Computed values

Ti₃V₃C₂N₄ (space group No. 12); GFN1-xTB (tight binding); bulk modulus: 229 GPa
FeB-type TiSi (space group Pnma), -1.5% biaxial strain in the (001) plane; PET-OMat-S (machine-learned potential); strain energy per atom: 6.705 meV/atom; average in-plane stress (tensile positive): -4.887 GPa
TaNb4N5 (space group Amm2); r²SCAN; length of lattice vector a: 2.879 angstrom; b-axis length: 2.951 angstrom; cell length c: 25.55 angstrom; crystallographic density D_x: 9.525 g/cm^3; mean NN distance: 2.225 angstrom
MnPtAs (space group No. 216), FM ordering; MS2; mean atomic volume: 17.5 Å³/atom